DFT results

According to scalar-relativistic PBE0, an isolated pair of neutral He and As atoms (lowest electronic state found, head-on collision, by centre-of-mass energy) (remark: not checked against measurements) has a distance of closest approach (at 1 eV) of 1.984 Å, a distance of closest approach (at 3 eV) of 1.451 Å, a distance of closest approach (at 10 eV) of 1.069 Å, a distance of closest approach (at 30 eV) of 0.828 Å, a distance of closest approach (at 100 eV) of 0.590 Å and a distance of closest approach (at 300 eV) of 0.3882 Å.
At the scalar-relativistic r²SCAN level, an isolated pair of neutral As and Rh atoms (lowest electronic state found, head-on collision, by centre-of-mass energy) (remark: not checked against measurements) shows a distance of closest approach (at 1 eV) of 1.717 Å, a distance of closest approach (at 3 eV) of 1.654 Å, a distance of closest approach (at 10 eV) of 1.520 Å, a distance of closest approach (at 30 eV) of 1.339 Å, a distance of closest approach (at 100 eV) of 1.104 Å and a distance of closest approach (at 300 eV) of 0.872 Å.
According to scalar-relativistic Hartree-Fock, an isolated pair of neutral Ta and Os atoms (lowest electronic state found, head-on collision, by centre-of-mass energy) (remark: not checked against measurements; lacks spin-orbit coupling, which matters here) has a distance of closest approach (at 1 eV) of 1.985 Å, a distance of closest approach (at 3 eV) of 1.839 Å, a distance of closest approach (at 10 eV) of 1.631 Å, a distance of closest approach (at 30 eV) of 1.430 Å and a distance of closest approach (at 100 eV) of 1.197 Å.
According to scalar-relativistic r²SCAN, the boron–indium neutral-atom pair in isolation (lowest electronic state found, head-on collision, by centre-of-mass energy) (remark: not checked against measurements) has a distance of closest approach (at 1 eV) of 1.652 Å, a distance of closest approach (at 3 eV) of 1.547 Å, a distance of closest approach (at 10 eV) of 1.342 Å, a distance of closest approach (at 30 eV) of 1.092 Å, a distance of closest approach (at 100 eV) of 0.820 Å and a distance of closest approach (at 300 eV) of 0.608 Å.
According to scalar-relativistic ωB97M-V, the potassium–nickel neutral-atom pair in isolation (lowest electronic state found, head-on collision, by centre-of-mass energy) (remark: not checked against measurements) has a distance of closest approach (at 1 eV) of 1.863 Å, a distance of closest approach (at 3 eV) of 1.628 Å, a distance of closest approach (at 10 eV) of 1.386 Å, a distance of closest approach (at 30 eV) of 1.164 Å, a distance of closest approach (at 100 eV) of 0.906 Å and a distance of closest approach (at 300 eV) of 0.697 Å.
According to scalar-relativistic Hartree-Fock, the chromium–zirconium neutral-atom pair in isolation (lowest electronic state found, head-on collision, by centre-of-mass energy) (remark: not checked against measurements) has a distance of closest approach (at 3000 eV) of 0.4019 Å.
According to scalar-relativistic LDA, the scandium–tungsten neutral-atom pair in isolation (lowest electronic state found, head-on collision, by centre-of-mass energy) (remark: not checked against measurements; lacks spin-orbit coupling, which matters here) has a distance of closest approach (at 1 eV) of 1.620 Å, a distance of closest approach (at 3 eV) of 1.566 Å, a distance of closest approach (at 10 eV) of 1.446 Å, a distance of closest approach (at 30 eV) of 1.280 Å and a distance of closest approach (at 100 eV) of 1.050 Å.
At the scalar-relativistic CCSD(T) level, the boron–tellurium neutral-atom pair in isolation (lowest electronic state found, head-on collision, by centre-of-mass energy) (remark: not checked against measurements) shows a distance of closest approach (at 1000 eV) of 0.4067 Å and a distance of closest approach (at 3000 eV) of 0.2562 Å.
At the scalar-relativistic r²SCAN level, the argon–iron neutral-atom pair in isolation (lowest electronic state found, head-on collision, by centre-of-mass energy) (remark: not checked against measurements) shows a distance of closest approach (at 1 eV) of 2.039 Å, a distance of closest approach (at 3 eV) of 1.768 Å, a distance of closest approach (at 10 eV) of 1.470 Å, a distance of closest approach (at 30 eV) of 1.200 Å, a distance of closest approach (at 100 eV) of 0.907 Å and a distance of closest approach (at 300 eV) of 0.693 Å.
According to scalar-relativistic PBE0, the xenon–gold neutral-atom pair in isolation (lowest electronic state found, head-on collision, by centre-of-mass energy) (remark: not checked against measurements) has a distance of closest approach (at 1000 eV) of 0.778 Å and a distance of closest approach (at 3000 eV) of 0.572 Å.
At the scalar-relativistic CCSD(T) level, an isolated pair of neutral Be and Ta atoms (lowest electronic state found, head-on collision, by centre-of-mass energy) (remark: not checked against measurements) shows a distance of closest approach (at 300 eV) of 0.576 Å, a distance of closest approach (at 1000 eV) of 0.3844 Å and a distance of closest approach (at 3000 eV) of 0.246 Å.
At the scalar-relativistic ωB97M-V level, the sulfur–arsenic neutral-atom pair in isolation (lowest electronic state found, head-on collision, by centre-of-mass energy) (remark: not checked against measurements) shows a distance of closest approach (at 1 eV) of 1.592 Å, a distance of closest approach (at 3 eV) of 1.539 Å, a distance of closest approach (at 10 eV) of 1.417 Å, a distance of closest approach (at 30 eV) of 1.235 Å, a distance of closest approach (at 100 eV) of 0.969 Å and a distance of closest approach (at 300 eV) of 0.722 Å.
According to scalar-relativistic Hartree-Fock, an isolated pair of neutral Zn and W atoms (lowest electronic state found, head-on collision, by centre-of-mass energy) (remark: not checked against measurements) has a distance of closest approach (at 300 eV) of 0.873 Å, a distance of closest approach (at 1000 eV) of 0.655 Å and a distance of closest approach (at 3000 eV) of 0.4805 Å.
At the scalar-relativistic MP2 level, the ruthenium–rhodium neutral-atom pair in isolation (lowest electronic state found, head-on collision, by centre-of-mass energy) (remark: not checked against measurements; far from CCSD(T), as second order isn't enough) shows a distance of closest approach (at 3 eV) of 1.580 Å, a distance of closest approach (at 10 eV) of 1.481 Å and a distance of closest approach (at 30 eV) of 1.331 Å.
At the scalar-relativistic r²SCAN level, the lithium–carbon neutral-atom pair in isolation (lowest electronic state found, head-on collision, by centre-of-mass energy) (remark: not checked against measurements) shows a distance of closest approach (at 1 eV) of 1.265 Å, a distance of closest approach (at 3 eV) of 1.172 Å, a distance of closest approach (at 10 eV) of 0.920 Å, a distance of closest approach (at 30 eV) of 0.640 Å, a distance of closest approach (at 100 eV) of 0.4189 Å and a distance of closest approach (at 300 eV) of 0.2661 Å.
According to scalar-relativistic CCSD(T), an isolated pair of neutral Xe and La atoms (lowest electronic state found, head-on collision, by centre-of-mass energy) (remark: not checked against measurements) has a distance of closest approach (at 1 eV) of 2.769 Å, a distance of closest approach (at 3 eV) of 2.461 Å, a distance of closest approach (at 10 eV) of 2.092 Å, a distance of closest approach (at 30 eV) of 1.754 Å, a distance of closest approach (at 1000 eV) of 0.755 Å and a distance of closest approach (at 3000 eV) of 0.539 Å.
At the scalar-relativistic PBE0 level, an isolated pair of neutral N and Ni atoms (lowest electronic state found, head-on collision, by centre-of-mass energy) (remark: not checked against measurements) shows a distance of closest approach (at 1000 eV) of 0.3645 Å and a distance of closest approach (at 3000 eV) of 0.226 Å.
According to scalar-relativistic r²SCAN, the iridium–bismuth neutral-atom pair in isolation (lowest electronic state found, head-on collision, by centre-of-mass energy) (remark: not checked against measurements) has a distance of closest approach (at 300 eV) of 1.057 Å, a distance of closest approach (at 1000 eV) of 0.802 Å and a distance of closest approach (at 3000 eV) of 0.602 Å.
At the scalar-relativistic LDA level, an isolated pair of neutral Kr and Bi atoms (lowest electronic state found, head-on collision, by centre-of-mass energy) (remark: not checked against measurements; lacks spin-orbit coupling, which matters here) shows a distance of closest approach (at 1 eV) of 2.630 Å, a distance of closest approach (at 3 eV) of 2.221 Å, a distance of closest approach (at 10 eV) of 1.884 Å, a distance of closest approach (at 30 eV) of 1.582 Å and a distance of closest approach (at 100 eV) of 1.253 Å.
At the scalar-relativistic PBE0 level, the indium–mercury neutral-atom pair in isolation (lowest electronic state found, head-on collision, by centre-of-mass energy) (remark: not checked against measurements) shows a distance of closest approach (at 1000 eV) of 0.764 Å and a distance of closest approach (at 3000 eV) of 0.562 Å.
At the scalar-relativistic MP2 level, the magnesium–iron neutral-atom pair in isolation (lowest electronic state found, head-on collision, by centre-of-mass energy) (remark: not checked against measurements) shows a distance of closest approach (at 1 eV) of 1.959 Å, a distance of closest approach (at 3 eV) of 1.728 Å, a distance of closest approach (at 10 eV) of 1.421 Å, a distance of closest approach (at 100 eV) of 0.876 Å, a distance of closest approach (at 300 eV) of 0.637 Å and a distance of closest approach (at 1000 eV) of 0.4264 Å.
At the scalar-relativistic r²SCAN level, the hydrogen–platinum neutral-atom pair in isolation (lowest electronic state found, head-on collision, by centre-of-mass energy) (remark: not checked against measurements; lacks spin-orbit coupling, which matters here) shows a distance of closest approach (at 1 eV) of 1.080 Å, a distance of closest approach (at 3 eV) of 1.025 Å, a distance of closest approach (at 10 eV) of 0.904 Å, a distance of closest approach (at 30 eV) of 0.742 Å and a distance of closest approach (at 100 eV) of 0.543 Å.
According to scalar-relativistic r²SCAN, the carbon–iron neutral-atom pair in isolation (lowest electronic state found, head-on collision, by centre-of-mass energy) (remark: not checked against measurements) has a distance of closest approach (at 1 eV) of 1.172 Å, a distance of closest approach (at 3 eV) of 1.127 Å, a distance of closest approach (at 10 eV) of 1.023 Å, a distance of closest approach (at 30 eV) of 0.876 Å, a distance of closest approach (at 100 eV) of 0.690 Å and a distance of closest approach (at 300 eV) of 0.520 Å.
According to scalar-relativistic LDA, the potassium–bromine neutral-atom pair in isolation (lowest electronic state found, head-on collision, by centre-of-mass energy) (remark: not checked against measurements) has a distance of closest approach (at 1000 eV) of 0.535 Å and a distance of closest approach (at 3000 eV) of 0.364 Å.